Calculated properties

We ran PBE on the niobium vanadium nitride NbVN2 (P3m1) (under uniaxial strain of -1% in the [1-100] direction) and found that its mean transverse strain ε_trans is 0.392 %.
When the tungsten phosphide WP (P-6m2) (under uniaxial strain of +2% in the [11-20] direction) is calculated with PBE, the mean transverse strain ε_trans is -0.519 %.
We ran PBE on the rubidium gold antimonide Rb3Au3Sb2 (R-3m) (under uniaxial strain of -0.75% in the [0001] direction) and found that its mean transverse strain ε_trans is 0.306 %.
We ran PBEsol on the copper cadmium phosphide Cu2Cd3P10 (R3m) (under uniaxial strain of -0.5% in the [1-100] direction) and found that its mean transverse strain ε_trans is 0.131 %.
We ran PBEsol on the scandium aluminum nitride Sc2AlN3 (P-3m1) (under uniaxial strain of -1.6% in the [0001] direction) and found that its mean transverse strain ε_trans is 0.291 %.
We ran PBE on Ti2Nb2Co5Ni (P4/mmm) (-1.5% uniaxial strain along [110]) and found that its mean transverse strain ε_trans is 0.505 %.
When the Mn-Pt-Ga compound MnPtGa (P63/mmc) (under uniaxial strain of +0.5% in the [1-100] direction) is calculated with PBEsol, the mean transverse strain ε_trans is -0.185 %.
We ran PBEsol on the cadmium mercury sulfide Cd4HgS5 (P3m1) (under uniaxial strain of +0.8% in the [0001] direction) and found that its mean transverse strain ε_trans is -0.261 %.
We ran PBE on the tin germanide Sn3Ge5 (P3m1) (under uniaxial strain of +2% in the [1-100] direction) and found that its mean transverse strain ε_trans is -0.410 %.
When CuPt-ordered AsGa2P (under uniaxial strain of +1.5% in the [0001] direction) is calculated with PBE, the mean transverse strain ε_trans is -0.245 %.
When the iron oxide Fe2O3 (R-3c) (under uniaxial strain of +1.5% in the [1-100] direction) is calculated with PBE, the mean transverse strain ε_trans is -0.654 %.
When WMo3S7Se (P3m1) (-3% uniaxial strain along [1-100]) is calculated with PBE+D3(BJ), the mean transverse strain ε_trans is 0.555 %.